Calculated properties

compound  symmetry  system  functional  mean density of states in a window of roughly ±0.2 eV centred on E_F [states/eV per atom]
BaSrMg2In6  No. 21  (001) plane strained biaxially by -4.5%  TM  0.355